## cubic rhodium metal (space group Fm-3m, #225), cleavage along a (111) plane doped with V at Rh sites, V areal density 4.0 nm⁻², i.e. 1 per 4 in-plane primitive cells, uncharged cell, interlayer spacing 2.19 Å at the cut
PBEsol on rescaled r²SCAN geometries results
remark: not checked against measurements; may be of another magnetic state
change in the rigid work of separation per V atom (from the pure crystal's): 0.57 eV
peak traction (in rigid separation, estimated at r2SCAN's peak opening): 39.0 GPa
relative change in the peak traction (from the pure crystal's, estimated at r2SCAN's peak opening): 3.0 %